Simulation summary

| formula | symmetry | system | functional | remark | result |
|---|---|---|---|---|---|
| the transition state of the gas-phase protolysis SiH2IOCH3 + CH3OH → SiH2(OCH3)2 + HI | - | singlet path | ωB97X-D3(BJ) | - | imaginary frequency magnitude 107 cm-1; net Hirshfeld charge on the first reactant moiety -0.28 e |
| Ga diffusion along the (11-21)[1-100] symmetric tilt grain boundary in hcp Ru | - | - | r²SCAN | this method missed its lab check | relative energy of substitutional Ga, referenced to the most stable Ga state there 0.00 eV; E(Ga_Ru + V_Ru pair) − E(most stable Ga state there) 1.69 eV |
| monoclinic Ga2O3 | - | Au on the Ga site (Au(Ga)), Ga site surrounded by 6 O atoms averaging 2.00 Å away, m_tot(q = +2) = 0 μB, m_tot(q = +1) = 1 μB | DD-r2SCAN | such barriers missed their lab check, and real ones can be far lower | Marcus barrier for conduction-band electron capture by the +2 charge state 0.93 eV |
| short-circuited capacitor of monoclinic P21/c Hf0.5Zr0.5O2 (001) between O-terminated RuO2(100) electrodes | - | 8 cation planes thick, ordered alloy, clamped to the polar phase's lattice, twofold axis a along the polar phase's long axis, rutile RuO2 strained to fit the film, abrupt single-domain model | r2SCAN+rVV10 | not checked against measurements; an energy is sensitive to spin; the reference film became distorted at an interface | energy difference ΔE with respect to the equivalent polar-film capacitor 10 meV per formula unit; areal interface-plus-field energy relative to the polar capacitor 0.43 J/m^2 |
| hydroxylated α-Al2O3(0001), with 15.3 bridging OH per nm² | - | reaction O-H* + Ga2Cl6 → O-Ga2Cl5* + HCl (first ligand exchange), 1.37 nm² cell | rev-vdW-DF2//r2SCAN+rVV10 | r2SCAN+rVV10 missed its lab check on barriers; a barrierless path may exist; a higher saddle may lie on the way; other bonds change too; the path ends above the lowest product, and the step's own rise may be far lower | overall energy barrier including desorption (largest rise from any state to a later one) 1.29 eV |
| interstitial H near the SiO2/4H-SiC interfaces on both polar faces | - | 3.1 Å into the amorphous SiO2 from interface 2, the C face, (000-1), of 4H-SiC against SiO2, bonded to 1 O at charge +1, bonded to 1 O at charge -1, Fermi level at the VBM of 4H-SiC, against H2 molecules | HSE06 | one site in one model; its rebonding leaves an atom further out short of a bond; not checked against measurements | ΔH_f (q = +1) -1.38 eV |
| reaction Ni(EtCp)2(g) + 5/2 (CH3)3CNH2(g) → Ni(s) + 43/4 C2H4(g) + 5/2 HCN(g) | - | - | rev-vdW-DF2 | this method missed its lab check, putting depositions too far uphill | electronic reaction energy ΔE_r 11.72 eV; free energy of reaction, ΔG_r, at 200 °C and a partial pressure of 1 bar for each gas 3.14 eV; free energy of reaction, ΔG_r, at 300 °C and a partial pressure of 1 bar for each gas 1.57 eV; free energy of reaction, ΔG_r, at 400 °C and a partial pressure of 1 bar for each gas 0.01 eV |
| hydroxylated α-cristobalite SiO2(101) (single silanols, 4.9 OH/nm²) | - | C atom (in C5H5MgO3; bonded to H, 2 C and Mg) of the adsorbed product of the step O-Mg(C5H5)* + O3 → O-Mg(C5H5O3)* (earlier: MgCp2 binds at O-H and loses Cp as CpH), surface coverage 0.61 nm⁻² | PBEsol ΔSCF on r2SCAN+rVV10 geometries | its lab check passed, but had no case like this; the product may have lower forms | E_B(C 1s) (adsorbate-free surface E_vac = 0, calibrated to one experimental line) 288.53 eV |
| the reaction AlCl3* → AlCl2* + Cl* on Al-terminated RuAl(100) precovered with 5.6 Cl per nm² | - | 1.07 nm² cell | harmonic transition-state theory on r2SCAN+rVV10//rev-vdW-DF2 | the same calculation in rev-vdW-DF2 missed its lab check on clean surfaces' barriers; the saddle has no imaginary mode on a rigid slab; the search may have missed a lower arrangement of the layer; may be too fast, as any rise to the separated fragments isn't counted | log10 of the rate constant of the forward reaction in s⁻¹ at 200 °C 6.1; log10 of the rate constant of the forward reaction in s⁻¹ at 300 °C 7.3; log10 of the rate constant of the forward reaction in s⁻¹ at 400 °C 8.2 |
| beta-Si3N4 | - | vanadium on the Si site, charge 0, spin 1/2, about Cs symmetry, nucleus: V with 4 N at 1.84 to 1.87 Å, part of the defect and with the most spin | HSE06 | - | Voronoi atomic spin population ρ 0.975 electrons; s contribution to the site's PAW-sphere spin magnetisation 0.008 electrons; p-projected spin magnetization within the atom's PAW sphere 0.006 electrons; atomic d spin population ρ_d (PAW sphere) 0.961 electrons |
| hydroxylated monoclinic HfO2(-111), with 2.3 terminal OH and 2.3 bridging OH per nm² | - | Br atom (bonded to Si) of intact adsorbed SiBr4, coverage 0.76 per nm² | r2SCAN+rVV10 | partly dissociated, with a bond stretched by over 18%; at best metastable, as a reacted form is lower | Br–Si bond length 2.30 Å; vertical distance above the highest heavy atom of the adsorbate-free surface 2.9 Å |
| Cl-terminated Si(111) (one Cl per top-layer Si atom) | - | C atom (in C4H10AlO; bonded to 3 H and C; one of 2 alike) of reacted AlMe2(OiPr) (split into C4H10AlClO (with Cl from the slab, with no bond to the surface) and CH3 (on Si)), surface coverage 0.87 nm⁻² | PBEsol ΔSCF on r2SCAN+rVV10 geometries | its lab check passed, but had no case like this; other products may be lower | E_B(C 1s) (adsorbate-free surface E_vac = 0, calibrated to one experimental line) 289.57 eV |
| reaction MoCp(CO)2(NO)* → MoCp(CO)2* + NO* on Mo(110) precovered with 9.1 CO per nm² | - | simulation cell of 1.75 nm² in the surface plane | optB88-vdW//rev-vdW-DF2 | the same calculation in rev-vdW-DF2 missed its lab check on clean surfaces' barriers; the barrier may be too high, as the path starts above the reactants' lowest state; the saddle has no imaginary mode on a rigid slab; a lower path, on which other bonds change too, may exist | ΔΔE_TS (covered − clean, each vs. gas phase) 2.30 eV |
| O3 adsorbed on fluorinated bixbyite In2O3(111), with 10.1 F per nm² | - | coverage 0.56 per nm², intact | r2SCAN+rVV10 | not checked against measurements; one of several forms of this termination | adsorption energy E_ads (negative = exothermic) -0.72 eV |
| amorphous Ga-Zn oxide (Ga:Zn = 1:1) | - | Ga atom (neighbours O at 1.86, 1.90 and 1.91 Å; H at 1.56 Å; nearest metal Ga at 2.93 Å; 1.56 Å from the defect) at an O vacancy holding one H (charge -1; as H on metal; the missing O was bonded to 1 Ga and 3 Zn; nearest metals Ga at 1.8 Å, Zn at 2.6 Å, Zn at 2.6 Å, Zn at 2.7 Å and Ga at 2.8 Å) | LAK on r2SCAN geometries | such values missed their lab check; a learned potential made the glass; metals trap two of the electrons; includes a lasting rearrangement of the glass; the sign means little, as η is near 1 | C_Q(⁷¹Ga) 18.1 MHz; asymmetry parameter of the nuclear quadrupole interaction 0.96 |
| gas-phase protolysis Mo((CH3)3CN)2(N(CH3)2)2 + N2H4 → Mo((CH3)3CN)2(N(CH3)2)(NH2NH) + HN(CH3)2 | - | - | PW6B95-D3(BJ)//ωB97X-D3(BJ) | the same calculation in ωB97M-V missed its lab check on activation energies | ΔH‡ (298 K, singlet path, vs. separated reactants) 41.5 kJ/mol |
| hydroxylated hexagonal La2O3(0001), with 10.0 OH per nm² | - | C atom (in C9H24HfN3; bonded to 2 H, N and C; one of 3 alike) of the adsorbed product of the step O-H* + Hf(NEtMe)4 → O-Hf(NEtMe)3* + HNEtMe, coverage 0.83 per nm² | r2SCAN on r2SCAN+rVV10 geometries | one of several forms of this termination; the surface is metastable, as it has a lower form; the product may have lower forms; a little less sure, as it converged slowly | C Bader charge (core-hole state, incl. hole charge) -0.72 e; extra electrons in the adsorbate's Bader volumes with the core hole relative to the ground state (overestimate of charge transfer) 0.11 |
| a single Bi adatom at an A step (with a square microfacet) of Rh(111) | - | - | transition-state theory on r2SCAN+rVV10 with PBEsol's prefactor | this method missed its lab check on barriers; the slab's magnetism may be an artefact | per-path rate constant for adatom hopping on the terrace at 25 °C 6.8e+08 s⁻¹; per-path rate constant for adatom hopping on the terrace at 100 °C 3.1e+09 s⁻¹; per-path rate constant for adatom hopping on the terrace at 250 °C 1.8e+10 s⁻¹; per-path rate constant for adatom hopping on the terrace at 400 °C 4.7e+10 s⁻¹ |
| the aqueous cleavage of the Si-Si bond of Si(OH)F-Si on an edge of a ten-atom cage cut from silicon and capped with H, as on a (100) face (a cluster model of silicon) by F⁻ with NH4⁺ | - | 3 further explicit waters, etchant at 1 mol/L, its parts already together, associative path | PBE0-D3(BJ)/SMD//B3LYP-D4 | this method missed its lab check; in ωB97M-V/SMD it lies below a neighboring minimum, so is no barrier from that side | Gibbs free energy of the first transition state (Si-F bond formation) relative to the separated reactants at 25 °C 26.1 kJ/mol |
| ordered Hf0.5Zr0.5O2 | Pc | Y–Ta complex (Y(Zr)–Ta(Hf)), polar orthorhombic phase, Hf and Zr in alternate (001) planes, charge +1, spin 1/2, about C1 symmetry, nucleus: O with 2 Hf at 2.09 to 2.13 Å, 1 Zr at 2.20 Å and 1 Y at 3.02 Å, 2.7 Å from the atom with the most spin | DD-PBE0 on HSE06 geometries | a lower, rearranged state exists | isotropic hyperfine interaction with the oxygen-17 nucleus -7.75 MHz; ¹⁷O dipolar hyperfine coupling T (A∥ = a_iso + 2T) -9.11 MHz; quadrupolar coupling constant χ of oxygen-17 0.85 MHz; Voronoi atomic spin population ρ 0.052 electrons |
| amorphous ternary oxide containing indium and zinc in a mole ratio of 1 to 2 | - | O atom (bonded to 1 In and 3 Zn; 2.96 Å from the defect) at an O vacancy (charge 0; the missing O was bonded to 2 In and 2 Zn; nearest metals In at 1.8 Å, Zn at 1.8 Å, Zn at 2.5 Å, In at 2.7 Å and Zn at 3.1 Å) | r²SCAN | not checked against measurements; a learned potential made the glass; with the core hole its sign may differ | O 1s binding energy shift without final-state effects, relative to the O average in the defect-free film 0.11 eV; O 1s binding energy shift without final-state effects, relative to the same atom in the absence of the defect 0.28 eV |
| TS for H penetration into the Si/Ti-terminated TiSi(210) surface | - | axes b < c < a, 1.0 H atoms/nm², between its most stable site on the surface and that up to 2.15 Å deep | rev-vdW-DF2 | - | H local-mode frequency, lower of two normal to the migration path, host frozen 1149 cm-1; higher of the two H vibrational frequencies perpendicular to the path (host atoms fixed) 1820 cm-1 |
| a-InGaZnO4 (cooling rate 3 K/ps) | - | O atom (bonded to 1 In and 2 Ga; 3.35 Å from the defect) at an O vacancy (charge +2; the missing O was bonded to 1 In, 1 Ga and 1 Zn; nearest metals In at 2.1 Å, Ga at 2.4 Å, Zn at 2.7 Å, Ga at 3.6 Å and Ga at 3.7 Å) | r²SCAN | such values missed their lab check; a learned potential made the glass; includes a lasting rearrangement of the glass | C_Q(¹⁷O) 4.70 MHz; asymmetry parameter of the nuclear quadrupole interaction 0.74 |
| As2Se3 | C2/m | Mn on the As site (Mn(As)), at the 4i position with 6 Se nearest neighbours at 2.68 Å on average | HSE06 | this charge state isn't settled | shortest Mn–Se separation, defect charge -3 2.65 Å; Mn dopant offset from the lattice site at q = -3 0.21 Å |
| amorphous In-Ga-Zn oxide (In:Ga:Zn = 1:3:6) | - | Zn atom (bonded to 3 O; to 4 O without the defect; 1.55 Å from the defect) at an O vacancy with one H 3.6 Å away (charge -1; as H on metal; the missing O was bonded to 4 Zn; the metals nearest to the vacant site are Zn at 1.6 Å, In at 1.6 Å, Zn at 1.9 Å, Zn at 3.3 Å and Zn at 3.5 Å) | r²SCAN | not checked against measurements; a learned potential made the glass; metals trap two of the electrons, and in HSE06 such forms are almost never as stable as charge +1; without the cell's charged background, about 0.2 eV higher per unit of positive charge; with the core hole its sign may differ | Zn 1s binding energy shift without final-state effects, relative to the Zn average in the defect-free film 0.71 eV; Zn 1s binding energy shift without final-state effects, relative to the same atom in the absence of the defect 0.99 eV |
| breaking of the Ti-O bond in a cluster model of TiO2, Ti(OH)3-OTi(OH)3, on reaction with OH⁻ in the aqueous phase | - | no extra explicit H2O, [etchant] = 1 M, hydrolytic pathway | ωB97M-V/C-PCM//B3LYP-D4 | this method missed its lab check; the metal has fewer neighbors than in many solids, so may react far more easily than its film; the metal may hold too few waters; with so few waters the barrier may be far off; ωB97M-V's barriers on metals are below measured ones; forms with a further bridge, which can be much lower, were left out | largest free energy barrier at 25 °C measured from the reactants or any preceding minimum 30.8 kJ/mol; log10 k (Eyring, per bond, k in s⁻¹, 25 °C, 1 M etchant) 7.4 |
| surface dissociation step HfNBr3* + * → HfNBr2* + Br* on Hf/N-terminated HfN(100) | - | - | RPBE//rev-vdW-DF2 | this method puts whole depositions too far uphill | reaction energy with each species adsorbed separately 0.08 eV |
| gaseous BiCl3 | - | name: bismuth trichloride | G0W0@ωB97X-D3(BJ)//ωB97X-D3(BJ) | not checked against measurements | ionisation energy of occupied level 2, counted from the highest, degenerate levels grouped 11.6 eV; ionisation energy of occupied level 3, counted from the highest, degenerate levels grouped 12.1 eV; ionisation energy of occupied level 4, counted from the highest, degenerate levels grouped 13.0 eV; ionisation energy of occupied level 5, counted from the highest, degenerate levels grouped 13.7 eV; ionisation energy of occupied level 6, counted from the highest, degenerate levels grouped 19.5 eV; ionisation energy of occupied level 7, counted from the highest, degenerate levels grouped 24.8 eV |
| hexagonal BN | - | vacancy–N complex (V(B)–N(B)), at the measured lattice, charge 0, spin 1/2, about Cs symmetry, nucleus: B with 3 N at 1.40 to 1.46 Å, 2.84 Å from the atom with the most spin | HSE06 | in a test radical the isotropic part was over 25% off the all-electron value | ¹¹B isotropic HFCC -9.18 MHz; axial part b of the boron-11 hyperfine tensor (where A∥ = a + 2b) 2.65 MHz |
| Cr diffusion along the coincidence-site-lattice interface between Cu(111) and β-Si3N4(0001) | - | 9:1 lattice match, 0° rotation, strains of -0.3% and -0.3% in Si3N4 | PBEsol | the same calculation in r2SCAN missed its lab check; an idealized interface | relative energy of substitutional Cr, referenced to the most stable Cr state there 0.00 eV; E(Cr_Cu + V_Cu pair) − E(most stable Cr state there) 0.75 eV; relative stability of the Cr interstitial/interstitialcy (energy above the lowest-energy Cr state there) 0.44 eV |
| the aqueous conversion of [Zn(C2H8N2)3]²⁺ (octahedral, singlet, ligand bound by 6 amine N) to [Zn(C2H8N2)3(H2O)]²⁺ (octahedral, singlet, ligand bound by 5 amine N) | - | balanced by liquid water; ligand, in any protonation state: ethylenediamine | ωB97M-V/SMD//B3LYP-D4 with no outer waters | not checked against measurements | Gibbs energy change under standard-state conditions at 25 °C 30.8 kJ/mol |
| the aqueous oxidation of the Si-Si bond of Si(OH)3-SiH2PH2 (a cluster model of phosphorus-doped silicon) by H2O2 | - | 3 further explicit waters, etchant at 1 mol/L, multistep oxidation | PBE0-D3(BJ)/SMD//B3LYP-D4 | this method missed its lab check; in ωB97M-V/SMD it lies below a neighboring minimum, so is no barrier from that side | ΔG of TS2 vs. separated reactants (H transfer, 25 °C) 58.9 kJ/mol |